Simulation summary

## Sr2CaRhO6 (P2_1/c, #14)
r2SCAN results
spacing between the uppermost valence band and the next one of like spin: 0.02 eV

## Sc3Zr3IrTe2 (P-62m)
r2SCAN results
spin contribution to the total magnetic moment with SOC: 0.00 μB per formula unit

## Sc8CAs3Te4 (R-3m, #166)
r2SCAN results
optical reflectivity R at 450 nm: 36 %
optical reflectivity R at 550 nm: 32 %
optical reflectivity R at 633 nm: 34 %
optical reflectivity R at 650 nm: 35 %

## Fr2RbIrF6 (Fm-3m, #225)
r²SCAN shifted to the HSE06 gap results
long-wavelength refractive index: 1.59
clamped-ion dielectric permittivity ε(∞): 2.54
refractive index n (λ = 589 nm): 1.61
Abbe number: 74
absorption threshold for vertical transitions at α = 1 μm⁻¹: 6.89 eV
calculated absorption onset relative to the band gap: 2.36 eV

## HfCo4B4 (P4_2/n, #86)
r2SCAN results
mass density: 9.26 g/cm3

## LaRh3Ge2 (P6/mmm, #191)
r2SCAN results
atomic volume: 17.5 Å3/atom

## Ti6MnTe2 (P-62m, #189)
r2SCAN results
intraband plasma frequency: 2.23 eV
Fermi velocity vF (rms): 2.26 ×10⁵ m/s
product of electrical resistivity ρ and carrier mean free path λ: 23.7 ×10⁻¹⁶ Ω m²
minimum plasma energy ħω_p: 1.54 eV
largest intraband plasma frequency: 3.19 eV
best-axis ρλ: 12.2 ×10⁻¹⁶ Ω m²

## Y3SeS2 (P-3m1)
r2SCAN results
selenium electric field gradient (Vzz): 2.07 ×10²¹ V/m²
EFG asymmetry parameter η at the Se site: 0.00
sulfur electric field gradient (Vzz): -0.32 ×10²¹ V/m²
EFG asymmetry parameter η at the S site: 0.00
absolute value of the nuclear quadrupole coupling constant of sulfur: 0.538 MHz
frequency of the uppermost S NQR line: 0.269 MHz

## LaZrAsO (P4/nmm, #129)
r2SCAN results
interband imaginary permittivity ε″ at 0.5 eV: 19
interband imaginary permittivity ε″ at 0.75 eV: 3.9
interband imaginary permittivity ε″ at 1 eV: 0.59
interband imaginary permittivity ε″ at 1.25 eV: 0.34
interband imaginary permittivity ε″ at 1.5 eV: 0.35
interband imaginary permittivity ε″ at 2 eV: 3.5

## Mn2TaSe6 (C2/m, #12)
r²SCAN+rVV10 results
nearest-neighbour Mn–Se distance: 2.47 Å
nearest-neighbour Ta–Se distance: 2.56 Å

## Ca2TiPt4Ge3 (P-4m2)
r2SCAN results
ρλ figure of merit along the worst transport axis: 24.2 ×10⁻¹⁶ Ω m²

## Sr5Au2Si2 (Cmce, #64)
r2SCAN results
minimum Si–Si interatomic distance: 2.45 Å
nearest-neighbour Sr–Au distance: 3.21 Å
nearest-neighbour Sr–Si distance: 3.28 Å

## Mg5Zr3 (Cmmm)
r2SCAN results
calculated band gap: 0.00 eV

## CaFeV(P2O7)2 (P1)
r²SCAN+U results
formation energy from the elements: -2.55 eV per atom

## CaMgB14 (Imma)
r2SCAN results
slope of Eg versus pressure: -0.6 meV/GPa
calculated band gap volume deformation potential: 0.12 eV
bulk modulus under hydrostatic loading: 188 GPa

## Ruddlesden-Popper Sr3Fe2O6 (I4/mmm, #139)
r²SCAN+U shifted to the HSE06 gap results
n(E ⊥ c) at 589 nm: 2.12
refractive index along the c axis at 589 nm: 2.02